First-principles data

When CN|Ge4|CN at +1% strain with 20×10¹² electrons per cm² is calculated with VASP (PBE, rigid bands), the electric-field-induced change in E_g is -37 meV.

We ran our DFT code (LDA, rigid bands) on the H/Ge₁Si₁/H slab under 1% compressive strain at an electron density of 1.5×10¹³ cm⁻² and found that its electric-field-induced change in E_g is 51 meV.

When CH3|Si4|Cl with 5.5×10¹² electrons per cm² is calculated with VASP (PBE, rigid bands), the electric-field-induced change in E_g is -73 meV.